Relaxed structures from a DFT study of these cases:
- B on Si's site with added H near the interface of SiO2 on Si(001) (model 2)
- B on Si's site near the interface of SiO2 on Si(001) (model 2)

They can include metastable forms and reference structures, such as a clean host or a free molecule. Learned potentials proposed many of the starting structures, and made any amorphous part.

A periodic cell (BH7O84Si166, charge +2), relaxed in r2SCAN:
258
Lattice="12.1738 0 0 0 12.1738 0 0.0833 -0.0539 29.9199" pbc="T T T"
H 12.137 8.176 0.073
Si 9.061 6.922 0.191
Si 7.007 10.729 0.536
Si 4.113 5.243 0.662
O 7.857 7.907 0.685
Si 0.93 0.391 0.815
O 8.61 5.548 0.924
H 3.521 1.221 1.143
Si 10.057 2.986 1.088
O 3.899 6.795 1.08
Si 11.157 7.735 1.08
Si 4.91 1.745 1.214
Si 0.02 4.074 1.211
O 2.034 11.406 1.166
Si 10.899 11.626 1.264
Si 7.313 8.832 1.934
O 2.979 9.085 1.92
Si 6.143 0.037 2.212
Si 8.734 4.575 2.232
Si 1.133 2.319 2.297
Si 4.742 3.747 2.363
Si 3.55 7.638 2.425
Si 9.913 1.128 2.492
Si 12.054 6.049 2.454
Si 10.981 9.629 2.464
Si 2.507 10.553 2.47
Si 6.736 4.264 3.536
Si 5.595 7.993 3.536
Si 7.922 0.65 3.645
Si 9.02 9.178 3.639
Si 4.355 11.493 3.629
Si 2.96 2.996 3.673
Si 1.785 6.654 3.712
Si 10.275 5.448 3.823
Si 0.613 10.21 3.844
Si 11.644 1.808 3.875
Si 6.137 6.116 4.907
Si 3.679 1.159 4.984
Si 7.307 2.472 4.996
Si 9.641 7.336 5.046
Si 4.935 9.707 5.029
Si 8.484 10.984 5.031
Si 2.404 4.822 5.055
Si 0.038 12.095 5.139
Si 10.98 3.65 5.165
Si 1.225 8.412 5.171
Si 4.29 5.482 6.319
Si 1.891 0.571 6.422
Si 5.486 1.835 6.358
Si 9.109 3.04 6.428
Si 7.851 6.708 6.422
Si 11.489 7.887 6.447
Si 3.091 9.097 6.423
Si 6.698 10.367 6.428
Si 10.328 11.542 6.423
Si 0.62 4.275 6.492
Si 4.891 3.664 7.725
Si 6.088 0.019 7.757
Si 9.737 1.202 7.77
Si 1.258 2.402 7.78
Si 8.513 4.879 7.771
Si 12.157 6.091 7.826
Si 3.684 7.268 7.761
Si 7.278 8.533 7.784
Si 10.936 9.724 7.798
Si 2.472 10.921 7.79
Si 7.918 0.607 9.12
Si 11.583 1.8 9.12
Si 3.072 3.057 9.121
Si 6.687 4.272 9.133
Si 1.828 6.734 9.137
Si 9.099 9.138 9.148
Si 0.614 10.353 9.136
Si 4.283 11.593 9.137
Si 10.315 5.48 9.164
Si 5.455 7.935 9.155
Si 12.186 -0.015 10.524
Si 3.67 1.226 10.505
Si 7.299 2.418 10.47
Si 10.955 3.616 10.471
Si 2.453 4.887 10.465
Si 6.113 6.115 10.492
Si 9.732 7.327 10.505
Si 1.225 8.547 10.526
Si 4.865 9.77 10.516
Si 8.525 10.971 10.504
Si 9.117 2.992 11.829
Si 0.601 4.278 11.794
Si 4.267 5.517 11.83
Si 1.855 0.604 11.88
Si 5.493 1.834 11.872
Si 7.91 6.752 11.878
Si 11.537 7.973 11.867
Si 3.029 9.223 11.89
Si 6.696 10.406 11.855
Si 10.353 11.551 11.889
Si 8.521 4.844 13.123
Si 12.127 6.095 13.132
Si 9.706 1.177 13.247
Si 1.256 2.474 13.152
Si 4.92 3.698 13.182
Si 3.69 7.361 13.163
Si 7.363 8.63 13.228
Si 6.047 0.002 13.265
Si 10.973 9.763 13.323
Si 2.422 10.987 13.361
Si 1.778 6.781 14.394
Si 11.607 1.838 14.478
Si 3.086 3.089 14.51
Si 10.297 5.443 14.494
Si 5.514 8.028 14.513
Si 7.854 0.572 14.648
Si 6.737 4.31 14.561
Si 9.145 9.207 14.714
Si 4.276 11.576 14.732
Si 0.58 10.404 14.765
Si 2.576 5.033 15.698
Si 11.031 3.634 15.833
Si 6.386 6.269 15.822
Si 7.376 2.5 15.924
Si 9.434 7.147 15.874
Si 12.141 0.179 16.044
Si 3.663 1.329 15.961
Si 1.127 8.413 15.962
Si 4.863 9.671 16.092
Si 8.48 11.004 16.183
O 7.896 6.703 16.435
Si 4.224 6.223 16.927
Si 0.696 4.514 17.025
Si 9.368 2.633 17.216
Si 11.497 7.312 17.154
Si 3.19 8.362 17.215
Si 10.098 0.288 17.289
Si 5.512 2.035 17.279
Si 1.807 0.928 17.355
O 12.183 5.895 17.611
Si 6.738 9.951 17.555
O 5.176 3.353 18.179
H 2.209 11.963 18.219
O 5.974 0.856 18.286
H 4.027 5.735 18.3
Si 1.573 2.994 18.591
O 11.276 8.079 18.551
O 9.161 3.412 18.66
O 2.971 8.547 18.833
Si 6.019 11.596 19.036
B 4.328 3.842 19.143
O 3.02 3.446 19.207
O 9.85 10.149 19.187
Si 7.182 8.276 19.343
O 6.222 6.943 19.413
O 8.764 7.831 19.445
Si 10.472 11.623 19.444
Si 10.175 8.627 19.58
O 4.539 11.311 19.627
O 0.509 2.943 19.806
O 12.049 11.619 19.864
O 4.84 4.693 20.075
Si 8.928 3.193 20.258
O 7.075 11.675 20.265
Si 2.92 8.25 20.435
O 7.912 1.955 20.453
Si 5.31 6.167 20.549
H 6.853 9.069 20.55
O 9.649 0.037 20.71
O 3.99 7.083 20.824
O 2.332 12.077 20.785
O 10.34 2.829 20.944
O 1.4 7.909 20.874
Si 8.115 0.461 21.041
O 8.268 4.467 21.006
O 10.916 8.62 21.002
Si 3.668 11.166 20.982
Si 11.923 2.713 21.212
O 3.32 9.609 21.204
Si 0.76 12.031 21.177
O 0.213 1.264 21.747
Si 12.177 7.867 21.7
O 11.729 6.318 21.761
O 6.229 5.881 21.864
O 4.549 11.644 22.238
O 0.126 3.801 22.322
Si 7.303 4.734 22.3
O 0.642 10.92 22.313
H 7.898 0.381 22.486
O 6.586 3.337 22.732
Si 11.986 5.253 22.938
O 0.111 8.567 23.167
O 8.169 5.207 23.592
Si 12.205 10.139 23.571
O 4.936 1.53 23.74
O 1.107 5.769 23.731
Si 4.573 -0.037 23.773
O 10.694 10.683 23.796
O 10.753 5.278 23.962
Si 6.088 2.592 24.087
O 3.11 11.865 24.413
Si 9.377 4.767 24.59
O 9.501 3.151 24.702
O 5.683 11.373 24.65
O 7.295 1.806 24.849
O 8.185 10.609 24.77
O 5.573 6.33 24.946
O 0.94 10.424 24.888
O 3.204 5.177 25.012
O 6.293 8.853 24.958
Si 9.707 11.064 25.02
O 5.464 3.715 25.056
O 9.649 0.509 25.21
Si 1.623 5.378 25.193
Si 8.812 1.884 25.427
Si 6.708 10.361 25.351
Si 4.717 5.066 25.481
Si 2.362 10.932 25.491
O 0.935 3.959 25.624
Si 6.019 7.57 25.88
O 3.298 9.673 25.892
O 9.188 5.433 26.059
O 1.268 6.598 26.204
O 10.279 10.168 26.241
O 2.893 2.412 26.519
O 7.354 7.213 26.72
O 0.428 1.535 26.835
Si 1.366 2.881 26.759
O 4.837 7.872 26.944
O 2.123 11.72 26.882
O 8.773 2.201 27.014
O 6.663 10.508 26.988
H 3.615 2.612 27.124
O 4.714 5.124 27.102
Si 8.261 5.995 27.258
Si 3.712 8.963 27.293
O 11.999 8.48 27.505
Si 1.074 7.41 27.589
Si 11.112 9.852 27.574
Si 0.884 0.204 27.671
O 7.299 4.779 27.757
O 2.407 8.27 27.95
O 11.984 11.188 27.877
O 5.417 2.89 28.076
Si 5.76 4.483 28.135
O 1.182 3.659 28.154
O 5.482 0.265 28.274
O 4.401 10.021 28.329
Si 5.809 10.839 28.346
O 9.278 0.127 28.505
Si 8.867 1.696 28.526
O 9.134 6.567 28.511
O 0.889 6.256 28.737
O 9.993 9.754 28.778
Si 5.855 1.65 29.03
O 1.269 0.714 29.171
O 7.448 1.79 29.292
Si 1.307 4.772 29.289
O 9.866 2.619 29.407
O 5.483 5.106 29.597
Si 9.381 11.066 29.58
O 2.864 4.736 29.788

A periodic cell (BH7O84Si166, charge -1, net moment 1 μB), relaxed in r2SCAN:
258
Lattice="12.1738 0 0 0 12.1738 0 0.0833 -0.0539 29.9199" pbc="T T T"
H 12.126 8.185 0.046
Si 9.069 6.943 0.187
Si 7.026 10.747 0.535
O 7.857 7.93 0.648
Si 4.117 5.253 0.661
Si 0.941 0.408 0.814
O 8.612 5.569 0.912
O 3.886 6.806 1.049
H 3.533 1.235 1.117
Si 10.066 3.007 1.09
Si 11.167 7.752 1.078
O 2.053 11.422 1.134
Si 4.919 1.763 1.219
Si 0.031 4.093 1.214
Si 10.914 11.642 1.252
Si 7.326 8.837 1.932
O 3.001 9.101 1.874
Si 6.155 0.054 2.21
Si 8.743 4.593 2.226
Si 1.144 2.333 2.295
Si 4.748 3.763 2.366
Si 3.555 7.651 2.409
Si 2.524 10.563 2.448
Si 9.932 1.148 2.481
Si 12.064 6.067 2.454
Si 11.002 9.651 2.456
Si 6.751 4.271 3.533
Si 5.601 7.997 3.503
Si 7.941 0.656 3.636
Si 9.043 9.183 3.614
Si 4.364 11.492 3.613
Si 2.97 3.003 3.678
Si 1.809 6.673 3.695
Si 10.285 5.456 3.815
Si 0.648 10.217 3.82
Si 11.66 1.808 3.874
Si 6.144 6.124 4.898
Si 3.695 1.16 4.974
Si 7.323 2.474 4.99
Si 2.406 4.837 5.049
Si 9.653 7.346 5.042
Si 4.956 9.71 5.016
Si 8.507 10.986 5.017
Si 0.066 12.1 5.127
Si 10.985 3.653 5.156
Si 1.238 8.425 5.163
Si 4.307 5.473 6.312
Si 1.916 0.551 6.417
Si 5.504 1.821 6.354
Si 9.127 3.029 6.428
Si 7.873 6.7 6.406
Si 11.519 7.879 6.43
Si 3.121 9.084 6.403
Si 6.723 10.349 6.41
Si 10.354 11.53 6.402
Si 0.634 4.265 6.484
Si 6.113 0 7.743
Si 4.903 3.652 7.72
Si 9.758 1.184 7.761
Si 1.276 2.39 7.765
Si 8.519 4.872 7.767
Si 12.164 6.084 7.82
Si 3.702 7.265 7.754
Si 7.303 8.523 7.78
Si 10.958 9.717 7.782
Si 2.503 10.907 7.779
Si 7.941 0.568 9.113
Si 11.613 1.763 9.108
Si 3.091 3.025 9.119
Si 6.709 4.246 9.131
Si 1.855 6.705 9.13
Si 5.489 7.906 9.147
Si 9.138 9.109 9.138
Si 0.642 10.31 9.119
Si 4.314 11.55 9.131
Si 10.339 5.458 9.156
Si 10.981 3.59 10.446
Si 3.687 1.185 10.493
Si 7.315 2.379 10.459
Si 2.475 4.864 10.463
Si 6.126 6.09 10.498
Si 9.766 7.31 10.511
Si 1.253 8.521 10.527
Si 4.891 9.739 10.515
Si 8.543 10.933 10.503
Si 0.035 12.114 10.504
Si 9.164 2.935 11.789
Si 0.628 4.244 11.781
Si 4.297 5.476 11.842
Si 1.871 0.531 11.866
Si 5.512 1.777 11.856
Si 7.949 6.721 11.868
Si 11.585 7.92 11.892
Si 3.069 9.158 11.901
Si 6.722 10.345 11.867
Si 10.383 11.488 11.879
Si 1.255 2.413 13.103
Si 8.584 4.798 13.063
Si 9.731 1.125 13.218
Si 4.934 3.635 13.172
Si 12.206 6.052 13.168
Si 3.715 7.315 13.202
Si 7.365 8.573 13.259
Si 11.002 9.718 13.346
Si 6.047 12.119 13.265
Si 2.44 10.928 13.366
Si 11.626 1.784 14.453
Si 3.073 3.007 14.451
Si 6.823 4.241 14.467
Si 10.343 5.398 14.465
Si 1.857 6.712 14.491
Si 7.881 0.515 14.606
Si 5.541 7.929 14.579
Si 9.159 9.15 14.73
Si 0.617 10.312 14.803
Si 4.287 11.479 14.752
Si 2.659 4.91 15.739
Si 11.053 3.589 15.809
Si 6.448 6.14 15.79
Si 3.675 1.281 15.919
Si 7.419 2.446 15.861
Si 9.469 7.081 15.865
Si 12.178 0.137 16.022
Si 1.192 8.347 16.073
Si 4.797 9.545 16.137
Si 8.48 10.985 16.17
O 7.949 6.603 16.431
Si 0.723 4.446 17
Si 5.465 2.246 17.134
Si 4.582 5.361 17.062
Si 10.111 0.291 17.228
Si 9.385 2.619 17.18
Si 11.502 7.239 17.181
Si 1.836 0.9 17.348
Si 3.293 8.002 17.318
O 5.106 3.789 17.546
Si 6.635 10.113 17.544
O 12.207 5.821 17.604
H 2.193 11.92 18.211
O 5.805 1.235 18.392
Si 1.484 2.934 18.601
O 11.151 7.856 18.643
O 9.182 3.386 18.652
O 3.048 8.444 18.907
Si 5.9 11.877 18.943
O 9.993 10.152 19.072
O 2.888 3.43 19.345
Si 7.057 8.489 19.416
Si 10.49 11.66 19.37
O 6.105 7.138 19.534
H 2.421 5.579 19.619
O 8.631 8.011 19.555
Si 10.125 8.639 19.585
O 4.446 11.524 19.583
B 3.25 4.709 19.669
O 0.346 2.799 19.764
O 12.04 11.718 19.89
O 4.511 4.983 20.131
Si 8.892 3.245 20.24
O 6.986 11.809 20.159
O 7.888 2.017 20.493
Si 2.887 8.377 20.505
O 9.59 0.031 20.614
H 6.727 9.27 20.633
Si 5.197 6.369 20.663
O 2.28 0.134 20.856
O 8.189 4.534 20.937
O 1.36 8.022 20.921
Si 3.604 11.361 20.942
Si 8.076 0.49 20.974
O 10.258 2.942 21.048
O 10.858 8.698 21.025
O 3.988 7.349 21.138
O 3.177 9.827 21.142
Si 0.708 -0.034 21.216
Si 11.844 2.743 21.22
Si 12.125 7.955 21.709
O 11.696 6.399 21.772
O 0.08 1.313 21.855
O 6.171 5.908 21.891
O 0.17 3.885 22.235
O 4.534 11.751 22.204
Si 7.273 4.777 22.264
O 0.643 10.98 22.317
H 7.876 0.331 22.418
O 6.586 3.374 22.735
Si 11.991 5.302 22.904
O 12.234 8.633 23.192
O 8.181 5.245 23.538
Si 12.194 10.209 23.571
Si 4.566 0.015 23.749
O 1.106 5.811 23.717
O 4.92 1.584 23.768
O 10.689 10.771 23.792
O 10.765 5.274 23.942
Si 6.087 2.636 24.088
O 3.111 11.903 24.402
Si 9.369 4.801 24.555
O 5.679 11.402 24.606
O 9.479 3.187 24.694
O 8.181 10.652 24.763
O 7.283 1.839 24.855
O 6.295 8.89 24.945
O 0.935 10.481 24.891
O 3.21 5.227 24.994
O 5.582 6.369 24.954
Si 9.7 11.111 25.022
O 5.474 3.764 25.058
O 9.636 0.552 25.231
Si 1.625 5.415 25.176
Si 6.699 10.404 25.334
Si 8.798 1.926 25.436
Si 4.718 5.108 25.483
Si 2.365 10.974 25.484
O 0.951 3.988 25.6
Si 6.026 7.614 25.88
O 3.297 9.71 25.879
O 9.171 5.482 26.02
O 1.269 6.63 26.193
O 10.28 10.191 26.221
O 2.908 2.469 26.511
O 7.362 7.264 26.719
O 0.446 1.565 26.815
Si 1.374 2.918 26.75
O 4.84 7.915 26.937
O 2.142 11.762 26.877
O 8.772 2.252 27.017
O 6.648 10.549 26.967
H 3.618 2.632 27.141
O 4.702 5.156 27.102
Si 8.263 6.031 27.244
Si 3.714 9.007 27.287
O 12.002 8.508 27.485
Si 1.078 7.438 27.584
Si 11.113 9.882 27.56
Si 0.895 0.237 27.665
O 7.287 4.817 27.719
O 11.994 11.217 27.838
O 2.408 8.308 27.932
O 5.422 2.916 28.064
O 1.166 3.697 28.135
Si 5.756 4.51 28.129
O 5.498 0.3 28.264
O 4.402 10.066 28.316
Si 5.823 10.873 28.353
O 9.275 0.159 28.488
Si 8.874 1.73 28.528
O 9.143 6.579 28.497
O 0.911 6.279 28.724
O 9.995 9.792 28.754
Si 5.859 1.682 29.037
O 1.271 0.742 29.16
O 7.453 1.835 29.285
Si 1.314 4.79 29.294
O 9.88 2.649 29.397
O 5.492 5.125 29.591
Si 9.388 11.101 29.58
O 2.883 4.736 29.752

A periodic cell (BH7O84Si166), relaxed in r2SCAN:
258
Lattice="12.1738 0 0 0 12.1738 0 0.0833 -0.0539 29.9199" pbc="T T T"
H 12.13 8.188 0.056
Si 9.067 6.946 0.197
Si 7.027 10.745 0.547
Si 4.114 5.255 0.665
O 7.855 7.931 0.665
Si 0.94 0.408 0.817
O 8.61 5.572 0.922
H 3.532 1.235 1.131
Si 10.058 3.008 1.09
O 3.891 6.808 1.06
Si 11.166 7.757 1.084
O 2.051 11.425 1.146
Si 4.919 1.761 1.221
Si 0.021 4.095 1.221
Si 10.913 11.644 1.261
Si 7.323 8.841 1.944
O 2.998 9.107 1.887
Si 6.152 0.056 2.218
Si 8.738 4.596 2.232
Si 1.138 2.337 2.296
Si 4.745 3.764 2.367
Si 3.552 7.656 2.415
Si 9.926 1.152 2.484
Si 12.059 6.073 2.459
Si 11 9.655 2.465
Si 2.52 10.569 2.458
Si 6.743 4.283 3.536
Si 5.595 8.009 3.514
Si 7.934 0.668 3.639
Si 9.039 9.194 3.623
Si 4.357 11.505 3.622
Si 2.963 3.014 3.678
Si 1.802 6.683 3.7
Si 10.279 5.468 3.82
Si 0.642 10.227 3.83
Si 11.652 1.819 3.876
Si 6.137 6.136 4.902
Si 3.683 1.175 4.978
Si 7.315 2.488 4.991
Si 9.648 7.359 5.048
Si 4.946 9.724 5.024
Si 8.499 11.001 5.02
Si 2.4 4.849 5.051
Si 0.055 12.113 5.131
Si 10.98 3.666 5.157
Si 1.232 8.437 5.171
Si 4.298 5.493 6.312
Si 1.9 0.575 6.422
Si 5.493 1.844 6.352
Si 9.119 3.048 6.426
Si 7.865 6.717 6.409
Si 11.51 7.898 6.438
Si 3.11 9.105 6.412
Si 6.712 10.373 6.411
Si 10.342 11.55 6.407
Si 0.625 4.283 6.486
Si 6.103 0.028 7.742
Si 4.892 3.674 7.72
Si 9.747 1.208 7.762
Si 1.258 2.414 7.774
Si 8.511 4.888 7.767
Si 12.153 6.101 7.823
Si 3.692 7.285 7.755
Si 7.29 8.545 7.776
Si 10.946 9.741 7.787
Si 2.489 10.935 7.783
Si 7.928 0.605 9.112
Si 11.59 1.797 9.121
Si 3.077 3.055 9.118
Si 6.699 4.27 9.129
Si 1.843 6.73 9.128
Si 5.478 7.934 9.144
Si 9.118 9.137 9.134
Si 0.625 10.353 9.125
Si 4.301 11.59 9.127
Si 10.328 5.476 9.161
Si 12.198 -0.014 10.52
Si 3.679 1.226 10.498
Si 7.304 2.414 10.468
Si 10.952 3.615 10.473
Si 2.455 4.89 10.464
Si 6.116 6.115 10.489
Si 9.737 7.331 10.498
Si 1.235 8.553 10.511
Si 4.883 9.778 10.5
Si 8.536 10.972 10.493
Si 9.127 2.979 11.83
Si 0.612 4.267 11.793
Si 4.286 5.505 11.826
Si 6.712 10.395 11.849
Si 1.867 0.593 11.878
Si 5.5 1.824 11.866
Si 7.93 6.739 11.871
Si 11.555 7.958 11.859
Si 3.052 9.21 11.871
Si 10.361 11.541 11.884
Si 8.525 4.834 13.125
Si 12.136 6.087 13.132
Si 3.694 7.36 13.146
Si 9.712 1.168 13.248
Si 1.262 2.465 13.152
Si 4.923 3.684 13.187
Si 7.37 8.623 13.219
Si 6.055 -0.007 13.26
Si 10.984 9.752 13.313
Si 2.438 10.974 13.349
Si 1.805 6.761 14.385
Si 11.617 1.82 14.475
Si 3.098 3.073 14.508
Si 10.311 5.425 14.493
Si 5.528 8.002 14.505
Si 7.859 0.556 14.643
Si 6.753 4.291 14.557
Si 9.156 9.185 14.705
Si 4.283 11.56 14.727
Si 0.594 10.381 14.755
Si 2.573 5.015 15.703
Si 11.038 3.615 15.837
Si 6.39 6.251 15.818
Si 7.379 2.483 15.928
Si 9.441 7.13 15.868
Si 12.155 0.16 16.035
Si 3.671 1.315 15.963
Si 1.139 8.392 15.952
Si 4.871 9.651 16.08
Si 8.492 10.989 16.169
O 7.902 6.69 16.44
Si 4.233 6.201 16.925
Si 0.704 4.5 17.023
Si 11.508 7.293 17.146
Si 9.378 2.616 17.206
Si 3.201 8.342 17.204
Si 10.107 0.274 17.272
Si 5.516 2.02 17.271
Si 1.815 0.911 17.353
Si 6.746 9.94 17.54
O 12.186 5.877 17.626
O 5.181 3.336 18.186
H 2.206 11.944 18.221
O 5.973 0.849 18.299
H 4.022 5.737 18.307
O 11.289 8.065 18.548
Si 1.577 2.98 18.581
O 9.176 3.388 18.664
O 2.983 8.538 18.831
Si 6.031 11.582 19.026
B 4.33 3.829 19.139
O 3.021 3.439 19.214
O 9.866 10.141 19.192
Si 7.19 8.272 19.324
O 6.235 6.932 19.409
O 8.772 7.826 19.447
Si 10.484 11.62 19.424
Si 10.186 8.616 19.569
O 4.554 11.289 19.632
O 0.524 2.928 19.816
O 12.06 11.618 19.863
O 4.848 4.679 20.079
Si 8.941 3.18 20.256
O 7.084 11.664 20.262
Si 2.931 8.24 20.425
O 7.921 1.948 20.473
Si 5.318 6.156 20.535
H 6.857 9.055 20.539
O 9.663 0.033 20.698
O 4.001 7.074 20.825
O 2.345 12.069 20.794
O 1.412 7.896 20.878
Si 8.129 0.445 21.033
O 10.35 2.825 20.96
O 8.281 4.459 21.002
O 10.924 8.608 20.998
Si 3.679 11.152 20.979
Si 11.935 2.705 21.214
O 3.322 9.597 21.209
Si 0.769 12.027 21.173
Si 12.185 7.86 21.694
O 0.223 1.256 21.758
O 11.736 6.31 21.763
O 6.238 5.875 21.857
O 4.559 11.63 22.24
O 0.136 3.793 22.331
Si 7.315 4.731 22.29
O 0.648 10.911 22.307
H 7.918 0.353 22.48
O 6.601 3.335 22.732
Si 11.995 5.246 22.939
O 0.114 8.562 23.165
O 8.18 5.212 23.583
Si 12.211 10.134 23.566
O 4.947 1.527 23.731
O 1.114 5.772 23.73
Si 4.583 -0.041 23.77
O 10.701 10.683 23.794
O 10.762 5.276 23.966
Si 6.096 2.592 24.083
O 3.118 11.87 24.409
Si 9.381 4.771 24.588
O 9.501 3.154 24.694
O 5.691 11.376 24.654
O 8.192 10.613 24.77
O 7.299 1.809 24.852
O 5.587 6.334 24.946
O 0.951 10.424 24.88
O 5.463 3.717 25.044
O 3.215 5.197 25.006
O 6.302 8.858 24.961
Si 9.714 11.067 25.019
O 9.655 0.514 25.201
Si 1.633 5.392 25.195
Si 8.818 1.888 25.428
Si 6.717 10.366 25.36
Si 4.726 5.07 25.48
Si 2.369 10.938 25.489
O 0.949 3.971 25.624
Si 6.027 7.574 25.883
O 3.308 9.682 25.89
O 9.187 5.438 26.056
O 1.277 6.616 26.199
O 10.288 10.172 26.236
O 2.905 2.44 26.528
O 7.362 7.219 26.721
O 0.442 1.546 26.825
Si 1.373 2.896 26.769
O 4.841 7.876 26.94
O 2.131 11.732 26.874
O 8.789 2.212 27.009
O 6.675 10.514 26.992
O 4.724 5.127 27.097
H 3.619 2.618 27.15
Si 8.269 6.001 27.266
Si 3.724 8.975 27.296
O 12.007 8.493 27.496
Si 1.081 7.422 27.592
Si 11.116 9.864 27.577
Si 0.894 0.217 27.671
O 7.301 4.784 27.751
O 2.413 8.286 27.945
O 11.994 11.2 27.859
O 5.42 2.895 28.073
Si 5.763 4.487 28.14
O 1.17 3.672 28.157
O 5.497 0.274 28.27
O 4.416 10.032 28.325
Si 5.83 10.848 28.365
O 9.287 0.143 28.497
Si 8.879 1.712 28.528
O 9.143 6.576 28.511
O 0.901 6.264 28.729
O 9.997 9.775 28.772
Si 5.86 1.658 29.038
O 1.279 0.73 29.163
O 7.455 1.81 29.28
Si 1.309 4.78 29.302
O 9.872 2.644 29.399
O 5.486 5.118 29.593
Si 9.391 11.088 29.59
O 2.876 4.738 29.766
